Calculated properties

Within r²SCAN + Landauer transport, Co at the coherent twin boundary of a Σ3 (111)[1-10] symmetric tilt bicrystal of fcc Rh (substituting for Rh, 1.33 solute atoms per nm²) (remark: this method missed its lab check on pure metals' clean boundaries; what a magnetic solute adds depends strongly on the functional; may not be converged) is found to have a spin-up specific resistance of 0.282 fΩ m² and a spin-down resistance-area product of 0.228 fΩ m².
Within PBEsol + Landauer transport, substitutional Mn (on Ti) at the (131) twin interface in Strukturbericht C54 TiSi2 (1.37 solute atoms per nm², with a the shortest axis and c the longest) (remark: the same calculation in r2SCAN missed its lab check on pure metals' clean boundaries; what a magnetic solute adds depends strongly on the functional; the functionals differ on the solute's moment; may not be converged; its magnetic state is unsure) is found to have a spin-up specific resistance of 3.88 fΩ m² and a spin-down resistance-area product of 3.88 fΩ m².
Within PBEsol + Landauer transport, Co_Ni at the Σ7 (321)[-111] STGB in CsCl-type NiAl (1.09 solute atoms per nm²) (remark: the same calculation in r2SCAN missed its lab check on pure metals' clean boundaries; what a magnetic solute adds depends strongly on the functional; the functionals differ on the solute's moment; may not be converged; its magnetic state is unsure) is found to have a spin-up specific resistance of 1.55 fΩ m² and a spin-down resistance-area product of 1.55 fΩ m².